DFT results

Ca₆Si₂O (Fm3̄m, no. 225), electrons in the conduction band by HSE06 + SOC => largest ratio of power factor to scattering time at room temperature 4.9 ×10¹⁰ W/(m K² s), largest ratio of power factor to scattering time at 600 K 15 ×10¹⁰ W/(m K² s), largest ratio of power factor to scattering time at 900 K 34 ×10¹⁰ W/(m K² s)
AlB2-type niobium diboride, 3d core orbital of niobium, reference: niobium, in space group 229 by r2SCAN => binding energy with respect to E_F 203.94 eV, shift in binding energy 1.64 eV, core-level shift in the initial-state approximation 1.63 eV, final-state contribution to the CLS 0.02 eV
Y₄OsBr₄ (C2/c, no. 15) by r²SCAN+rVV10 => maximum phonon wavenumber 231 cm^-1, average phonon frequency ⟨ω⟩ 127 cm^-1, Debye temp. (from avg. phonon frequency) 244 K, maximum phonon gap width Δω_max 0 cm^-1, zero-point energy correction 23.6 meV/atom, gravimetric heat capacity at constant volume (298 K) 0.250 J/(g K)
SrThBr₆ (Pmma, no. 51) by r²SCAN+rVV10 and r²SCAN => wavenumber of the most intense infrared band 115 cm^-1, integrated IR intensity (strongest peak) 280 km/mol, total integrated IR intensity 1020 km/mol, maximum polar-mode LO frequency ω_LO 188 cm^-1
aluminum oxychloride (Pmmn, no. 59) by r²SCAN+rVV10 and r²SCAN => wavenumber of the most intense infrared band 350 cm^-1, integrated IR intensity (strongest peak) 661 km/mol, total integrated IR intensity 1716 km/mol, maximum polar-mode LO frequency ω_LO 810 cm^-1
WSe2 (P-6m2) by r²SCAN and r²SCAN+rVV10 => static dielectric constant ε_0 11.3; vs measured: WSe2 (P63/mmc): static permittivity 9 (along c)
bismuth selenochloride (Pnma, no. 62), T/K = 300 by r²SCAN+rVV10 => 3rd-order/2nd-order force ratio in percent for thermal displacements with classical statistics 18, four-phonon scattering as a percentage of all scattering of heat-carrying phonons 10, percentage of κ_lat carried by phonon coherences 14
C7H5KOS (C2/c), electrons by HSE06 + SOC => largest ratio of power factor to scattering time at room temperature 3.7 ×10¹⁰ W/(m K² s), largest ratio of power factor to scattering time at 600 K 6.7 ×10¹⁰ W/(m K² s), largest ratio of power factor to scattering time at 900 K 8.2 ×10¹⁰ W/(m K² s)
Cu₃TaTe₃S (R3m, no. 160) by r2SCAN => NLO coefficient d_powder 22.7 pm/V, d_max for E(2ω) ∥ E(ω) 32.9 pm/V, nonlinear optical Miller delta δ_M 0.062 pm/V
Al₂SiO (I4̄2d, no. 122), electrons in the conduction band by r²SCAN + SOC (remark: The undoped crystal's own electrons and holes change the coefficient by 10 μV/K or more up to 10²⁰ per cm³ at 300 K, up to 10²⁰ at 600 K and up to 10²⁰ at 900 K, and the second set's often at heavier doping and lower temperature too. Those values, of which some even have their sign reversed, hang on the overlap, and on giving electrons and holes the same relaxation time. r2SCAN can close a real gap. HSE06 gives these bands no gap) => Seebeck coefficient α for a doping density of 1e+18/cm³ at 900 K 27 uV/K, Seebeck coefficient α for a doping density of 1e+19/cm³ at 900 K 26 uV/K, Seebeck coefficient α for a doping density of 1e+20/cm³ at 900 K 14 uV/K, Seebeck coefficient α for a doping density of 1e+21/cm³ at 900 K -45 uV/K
IrAsSe (Pca21), holes by HSE06 + SOC => Seebeck coefficient α for a doping density of 1e+18/cm³ at room temperature 586 uV/K, Seebeck coefficient α for a doping density of 1e+19/cm³ at room temperature 391 uV/K, Seebeck coefficient α for a doping density of 1e+20/cm³ at room temperature 212 uV/K, Seebeck coefficient α for a doping density of 1e+21/cm³ at room temperature 68 uV/K
Ba₂Zr₆O₁₃ (C2/m, no. 12) by r2SCAN (remark: has imaginary modes) => most imaginary phonon frequency -127 cm^-1